Calculated properties

When the product complex of the gas-phase ligand exchange Sc(MeCp)3 + AlH3 → ScH(MeCp)2 + AlH2(MeCp) (singlet) is calculated with ωB97M-V//ωB97X-D3(BJ) (remark: not checked against measurements), the H(298 K) − ΣH(free reactants, 298 K) is -142.1 kJ/mol.

We ran ωB97M-V with measured sublimation enthalpies and rev-vdW-DF2's formation energy of the solid on the reaction 8 AlH3(N(CH3)3)(g) + RuCl2(CO)3(g) → RuAl6(s) + 2 AlCl(g) + 8 N(CH3)3(g) + 3 CO(g) + 12 H2(g) (remark: this method missed its lab check) and found that its 298 K reaction enthalpy is 0.42 eV.

We ran HSE06 on a Ga dangling bond (back-bonds to two As and one O) near Al2O3 on In0.5Ga0.5As(001) with a cation-terminated surface (0.5 Å into the In0.5Ga0.5As from interface 2, the lower cation-terminated (001) face of In0.5Ga0.5As against Al2O3, total charge 0, reaction: Ga-H + HF → Ga-F + H2) (remark: one path at one site in one model; not checked against measurements) and found that its activation energy of the forward reaction is 0.17 eV, its activation energy of the reverse reaction is 0.80 eV and its reaction energy is -0.62 eV.

We ran ωB97X-D3(BJ) on gaseous Si(GeH3)(OMe)3⁻ (doublet, anion of: (germyl)trimethoxysilane) (remark: the ion is at best metastable) and found that its ZPVE is 4.054 eV.